Simulation summary

When SiHCl3 on Si-terminated NbSi2(10-12) with 16.9 Nb atoms per nm² preadsorbed (A = 1.53 nm²) is calculated with rev-vdW-DF2 (remark: the surface itself rearranges; the layer rearranges into a lower form than its reference; an adsorbed state may be short-lived; it may split as it lands; the layer is metastable), the shortest bond from adsorbate Cl to surface Nb is 2.64 Å, the longest Cl-Si bond length within the adsorbate is 2.11 Å and the Si-H bond length within the adsorbate is 1.48 Å.